Simulation summary

Calculations on an O atom (of a hydroxyl; neighbours Zn at 2.03 Å (which has 4 O), In at 2.23 Å (5 O), In at 2.24 Å (6 O); H at 0.969 Å; 0.97 Å from the defect) at interstitial H (charge +1; as a hydroxyl; nearest metals Zn at 2.3 Å, In at 2.4 Å, In at 2.6 Å, In at 2.7 Å and In at 3.5 Å) in amorphous indium gallium zinc oxide with an atomic ratio of In:Ga:Zn = 3:2:1 with HSE06 ΔSCF on r2SCAN geometries (remark: a learned potential made the glass; without the cell's charged background, about 0.2 eV higher per unit of positive charge) yield an O 1s core-level binding energy shift relative to the O average in the defect-free film of 1.59 eV.
Calculations on an O atom (neighbours Zn at 1.97 Å (which has 4 O), Zn at 2.01 Å (4 O), In at 2.15 Å (6 O), Zn at 2.20 Å (4 O); 3.18 Å from the defect) at an O vacancy (charge 0; the missing O was bonded to 2 In and 2 Zn; nearest metals In at 1.7 Å, Zn at 2.1 Å, Zn at 2.4 Å, In at 2.6 Å and Zn at 3.2 Å) in amorphous In-Zn-O with In:Zn = 1:2 with r2SCAN ΔSCF (remark: not checked against measurements; a learned potential made the glass; it may ionize in a larger cell) yield an O 1s core-level binding energy shift relative to the O average in the defect-free film of -0.06 eV.
With r2SCAN ΔSCF, we obtain for an O atom (neighbours Ga at 1.86 Å (which has 4 O), Ga at 1.90 Å (5 O), Ga at 2.02 Å (6 O)) in amorphous Ga2O3 (defect-free, quenched sample 8) (remark: not checked against measurements; a learned potential made the glass) an O 1s core-level binding energy shift relative to the O average in the defect-free film of -0.01 eV.
Calculations on an O atom (of a hydroxyl; neighbours In at 2.35 Å (which has 7 O), In at 2.43 Å (5 O), In at 2.46 Å (5 O); H at 0.969 Å; 0.97 Å from the defect) at interstitial H (charge -1; as a hydroxyl; nearest metals In at 2.6 Å, In at 2.7 Å, In at 2.8 Å, In at 2.8 Å and In at 2.9 Å) in amorphous In2O3 with LAK ΔSCF on r2SCAN geometries (remark: a learned potential made the glass; metals trap two of the electrons, and in HSE06 such forms are almost never as stable as charge +1; includes a lasting rearrangement of the glass; without the cell's charged background, about 0.2 eV higher per unit of positive charge) yield an O 1s core-level binding energy shift relative to the O average in the defect-free film of 1.19 eV.